Calculated properties

r2SCAN+rVV10 gives CoNi2Bi2S2 (C2/m) a net magnetic moment μ of 0.00 μ_B/atom. r2SCAN meta-GGA predicts that Y2NiSi3 (Fmmm) has a B0 of 112 GPa.